short-circuited Pt(111)/wurtzite Al0.67Sc0.33N(0001)/Pt(111) capacitor, 6 cation planes thick, ordered alloy with zigzag chains of the rarer cation, fcc Pt strained to fit the film, abrupt single-domain model, at the interface that the polarization points away from
functional: r2SCAN+rVV10
remark: not checked against measurements
surface density of contacts between the film's N and the electrode's Pt: 10.9 per nm²
closest N(film)···Pt(electrode) contact: 2.09 angstrom
mean contact distance d(N_film–Pt_electrode): 2.12 angstrom
surface density of contacts between the film's Sc and the electrode's Pt: 14.5 per nm²
closest Sc(film)···Pt(electrode) contact: 2.67 angstrom
mean contact distance d(Sc_film–Pt_electrode): 3.32 angstrom